Calculated properties

harmonic transition-state theory on rev-vdW-DF2 predicts that RhO(CH2CHCHCH2)(ads) → RhO(ads) + CH2CHCHCH2(ads) on Rh(111) (remark: this method missed its lab check on barriers; close to its periodic image, so may depend on the cell's size) has a log10 k_fwd (s⁻¹) at 200 °C of 7.0, a log10 k_fwd (s⁻¹) at 300 °C of 8.0, a log10 k_fwd (s⁻¹) at 400 °C of 8.6 and a log₁₀(k_−1/s⁻¹), reverse step, per site with θ = 1 for each reacting adsorbate, T = 300 °C of 10.2. harmonic transition-state theory on optB88-vdW//rev-vdW-DF2 gives the surface reaction AlH3Cl* + TiCl3* → TiHCl3* + AlH2Cl* on the Al-terminated γ-TiAl(110) surface (remark: the same calculation in rev-vdW-DF2 missed its lab check on barriers; a bond is so stretched that an adsorbate may be little more than its pieces) a log10 of the forward rate constant in s⁻¹ at 200 °C, per site at unit coverages of 11.5, a log10 of the forward rate constant in s⁻¹ at 300 °C, per site at unit coverages of 11.7, a log10 of the forward rate constant in s⁻¹ at 400 °C, per site at unit coverages of 11.9 and a log₁₀(k_−1/s⁻¹), reverse step, per site with θ = 1 for each reacting adsorbate, T = 300 °C of 10.2. harmonic transition-state theory on rev-vdW-DF2 predicts that the dissociation of adsorbed AlH(CH3)Br into adsorbed AlHBr and CH3 on the Al-terminated Al3Ta(110) surface (remark: this method missed its lab check on barriers) has a log10 k_fwd (s⁻¹) at 200 °C of 6.2, a log10 k_fwd (s⁻¹) at 300 °C of 7.6, a log10 k_fwd (s⁻¹) at 400 °C of 8.6, a log₁₀(k_−1/s⁻¹), reverse step, per site with θ = 1 for each reacting adsorbate, T = 300 °C of 13.1 and a log10 of the probability of reaction per surface impingement from the gas at 300 °C of 0.0. harmonic transition-state theory on RPBE//rev-vdW-DF2 predicts that the reaction RuO2* → RuO* + O* on Al-terminated RuAl(100) precovered with 20.5 O per nm² (slab cell with a surface area of 1.07 nm²) (remark: the surface itself rearranges; the layer rearranges into a higher form than its reference, and a lower one may exist; an adsorbed state may be short-lived; the layer has a lower arrangement that the search missed; may include a further rebuilding of the surface; no saddle, and the path may rise further) has a log10 k_fwd (s⁻¹) at 200 °C of -9.9, a log10 k_fwd (s⁻¹) at 300 °C of -6.0, a log10 k_fwd (s⁻¹) at 400 °C of -3.2 and a log₁₀(k_−1/s⁻¹), reverse step, per site with θ = 1 for each reacting adsorbate, T = 300 °C of -36.7.